Computed values

r2SCAN run on wurtzite aluminum nitride (space group P63mc, #186), B_Al–C_N complex, charge -1, Cs symmetry, local vibrational mode: the only one, shared by the defect's B and C (remark: may lie within the host's longitudinal optical band) finished: ¹²C→¹³C isotope shift of the harmonic frequency for the defect's C atom = -12.8 cm-1, ¹¹B→¹⁰B isotope shift of the harmonic frequency for the defect's B atom = 17.2 cm-1
r2SCAN run on CuAu-I ordered In0.5Ga0.5As, V_As–H_i complex, In and Ga in alternate (001) planes (the real alloy is mostly random), charge +2, C2v symmetry, local vibrational mode: the 3rd highest of 3, a bend or wag of H across its bonds to In and In (remark: the structure may be metastable in r2SCAN) finished: change in harmonic wavenumber upon deuteration at the defect's H site = -161.1 cm-1, ratio of harmonic wavenumbers before and after replacing the H atom in the defect with deuterium = 1.407